{"formula": "Al2BN2Sb", "sg": "P3m1", "xc": "GGA-PBEsol", "mean atomic volume [Å^3/atom]": 13}
{"formula": "C₁₀H₆Cl₂N₂S₂", "sg": "P1̄, No. 2", "case": "at 3 GPa", "xc": "r²SCAN+D3(BJ)", "remark": "without LO-TO splitting", "maximum zone-center phonon frequency (no LO-TO splitting) [cm-1]": 3260}
{"formula": "Sn4S2OSe3Te2", "sg": "Pm", "case": "+2.4% biaxial strain in the (001) plane", "xc": "rev-vdW-DF2", "density of states within about 0.4 eV of the Fermi energy [states/eV per atom]": 0.292, "strain energy per atom [meV per atom]": 8.992, "average in-plane stress (tensile positive) [GPa]": 2.245}
{"formula": "ScBN₂", "sg": "P3m1, No. 156", "xc": "PBEsol+SOC", "remark": "doubtful", "conduction-band effective mass [m₀]": 0.94}
{"formula": "GaAl7P2As6", "sg": "Pm", "case": "-1% biaxial strain in the (100) plane", "xc": "GGA-PBEsol", "conduction-band effective mass [m₀]": 0.32}
{"formula": "ordered Mg₀.₅Hg₀.₂₅Zn₀.₂₅S", "sg": "I4̄2m, No. 121", "xc": "GLLB-SC", "harmonic mean of the directional hole effective masses [m₀]": 0.551}
{"formula": "Mn₃PtFe₄", "sg": "C2/m, No. 12", "xc": "r2SCAN meta-GGA", "remark": "doubtful: it includes the strain energy of another functional's geometry", "formation energy from the elements [eV per atom]": 0.3}
{"formula": "Co₂CaAsP", "sg": "I4mm, No. 107", "xc": "HSE06 hybrid DFT", "net magnetic moment μ [μB per atom]": 0.4}